Simulation summary

r2SCAN+rVV10 with HSE06 band edges run on film of tantalum nitride (10-10) (P-62m) on rock-salt magnesium oxide (100), fit 2 (remark: this method failed a lab check: a barrier's change between two metals on one substrate) finished: electron barrier = 2.46 eV
r2SCAN+rVV10 run on P-3m1 CaMg2Bi2(0001) on Cmc21 Cs2Se3(110) finished: work of separation = 0.453 J/m², shortest distance across = 2.61 Å, interface dipole = 0.463 eV
r2SCAN+rVV10 run on fcc copper (100)/tetragonal zinc gallium selenide (100) junction (remark: this method failed a lab check: work of separation) finished: work of separation = 1.12 J/m²
r2SCAN+rVV10 with HSE06 band edges run on film of CsCl-type thorium monotelluride (110) on hexagonal indium nitride (10-10) (remark: this method failed a lab check: a barrier's change between two metals on one substrate) finished: electron barrier = -1.05 eV, hole barrier = 1.73 eV
r²SCAN run on tetragonal NdScSb in I4/mmm, #139 finished: shear modulus = 37 GPa, Young's modulus = 93 GPa
r2SCAN+rVV10 run on tantalum nitride (10-10) (P-62m)/orthorhombic tantalum(V) nitride (001) junction (remark: this method failed a lab check: work of separation) finished: work of separation = 3.79 J/m²
r2SCAN+rVV10 with HSE06 band edges run on cubic hafnium oxide (111) on 4H-CdBr2 (0001) [4H polytype] finished: valence offset (film less substrate) = -0.0833 eV, conduction offset (film less substrate) = 1.46 eV
r2SCAN+rVV10 with HSE06 band edges run on monoclinic bismuth dioxide (100) on c-BN (110) finished: valence offset (film less substrate) = 1.80 eV, conduction offset (film less substrate) = -1.69 eV
r²SCAN run on monoclinic Ti8ON3 in C2/m, #12 finished: density = 4.97 g/cm³, energy above competing phases = 20 meV/atom, cohesive energy = 6.13 eV/atom, states at Fermi level = 0.86 per eV per atom
r2SCAN+rVV10 run on β-NaN3 (01-12)/cubic gallium arsenide (100) junction finished: work of separation = 0.380 J/m², shortest distance across = 2.23 Å, interface dipole = -1.41 eV
r2SCAN+rVV10 run on orthorhombic lead zirconate (100)/tetragonal tin dioxide (100) junction, fit 2 finished: work of separation = 0.799 J/m², shortest distance across = 2.00 Å, interface dipole = -1.21 eV
r2SCAN+rVV10 with HSE06 band edges run on scheelite-type SrZnF4 (001) on cubic zinc sulfide (100) finished: valence offset (film less substrate) = -4.73 eV, conduction offset (film less substrate) = -0.476 eV
r2SCAN+rVV10 with HSE06 band edges run on trigonal gallium phosphate (10-12) on trigonal silica (01-11) finished: valence offset (film less substrate) = 1.87 eV, conduction offset (film less substrate) = 0.722 eV
r2SCAN+rVV10 with HSE06 band edges run on monolayer hafnium diselenide stacked on monolayer germanium monosulfide finished: electron barrier from the lower sheet into the upper = -1.58 eV
r2SCAN+rVV10 run on P4/mmm CoPt(101) on Pnma SrCaSn(100) (remark: this method failed a lab check: work of separation) finished: work of separation = 1.55 J/m²
r2SCAN+rVV10 run on rhombohedral strontium nitride iodide (0001)/hexagonal molybdenum ditelluride (0001) junction finished: work of separation = 0.159 J/m², shortest distance across = 3.89 Å, interface dipole = -0.0942 eV
r2SCAN+rVV10 run on monoclinic molybdenum dioxide (010)/PbFCl-type lanthanum fluorosulfide (001) junction, fit 2 finished: shortest distance across = 2.26 Å, interface dipole = -0.0761 eV
r2SCAN+rVV10 with HSE06 band edges run on rhombohedral KPrO2 (10-14) on tetragonal Sr4P2O (001) (remark: 4f levels left out) finished: valence offset (film less substrate) = -2.72 eV, conduction offset (film less substrate) = 0.400 eV
r2SCAN+rVV10 run on cubic ordered InSb0.25As0.75 in P-43m, #215 finished: density = 5.63 g/cm³, energy above competing phases = 18 meV/atom, cohesive energy = 3.12 eV/atom, states at Fermi level = 0.00 per eV per atom
r2SCAN+rVV10 run on cubic cesium auride (110)/hexagonal molybdenum ditelluride (0001) junction finished: work of separation = 0.340 J/m², shortest distance across = 3.37 Å, interface dipole = -0.828 eV
HSE06+SOC run on GaAsSb (Sb content 25%)/In0.25Al0.25Ga0.5As0.9375Sb0.0625 grown on GaAs(001) finished: electron barrier from the first layer into the second = -0.0248 eV, hole barrier from the first layer into the second = 0.304 eV, theoretical first layer's gap = 0.941 eV, theoretical second layer's gap = 1.22 eV
r2SCAN+rVV10 run on hexagonal magnesium (0001)/bcc chromium (111) junction finished: work of separation = 2.34 J/m², shortest distance across = 2.60 Å, contact potential = 0.115 eV
r2SCAN+rVV10 with HSE06 band edges run on gallium (010)/1L germanium selenide junction (remark: the sheet didn't stay whole; this method failed a lab check: a barrier's change between two contacts, against spectra) finished: electron barrier = 0.971 eV, hole barrier = 0.899 eV
r2SCAN+rVV10 run on Pm-3m ThTe(100) on R-3m KNdS2(10-14) finished: shortest distance across = 2.86 Å, interface dipole = 1.42 eV
r2SCAN+rVV10 with HSE06 band edges run on tetragonal Ga2AsP (112) [zincblende (110)] on rhombohedral BiAlO3 (11-20) finished: valence offset (film less substrate) = 2.45 eV, conduction offset (film less substrate) = 0.525 eV
r2SCAN+rVV10 run on hexagonal terbium (0001)/hexagonal dysprosium (0001) junction, fit 2 finished: work of separation = 2.23 J/m², shortest distance across = 3.18 Å, contact potential = 0.0109 eV
r2SCAN+rVV10 run on β-Mo2N (001)/hexagonal zinc (0001) junction finished: work of separation = 2.09 J/m², shortest distance across = 2.40 Å, contact potential = -0.648 eV
r2SCAN+rVV10 run on L21 Co2FeAl (111)/rhombohedral KSmS2 (0001) junction finished: shortest distance across = 2.79 Å, interface dipole = 3.53 eV
r2SCAN+rVV10 with HSE06 band edges run on trigonal beryllium fluoride (10-11) on cubic sodium bromide (100) finished: valence offset (film less substrate) = -4.74 eV, conduction offset (film less substrate) = 0.984 eV
r2SCAN+rVV10 with HSE06 band edges run on cubic cadmium telluride (110) on tetragonal tin dioxide (100) finished: valence offset (film less substrate) = 2.59 eV, conduction offset (film less substrate) = 1.02 eV
r²SCAN run on (10-14)-oriented hexagonal MnNi3Ge2 surface in P63/mmc, #194 finished: surface energy = 1.33 J/m²
HSE06+SOC run on InGaP (In content 50%)/In0.3125Al0.25Ga0.4375As0.1875P0.8125 grown on GaAs(001) finished: hole barrier from the first layer into the second = 0.00489 eV, theoretical first layer's gap = 1.94 eV, theoretical second layer's gap = 2.06 eV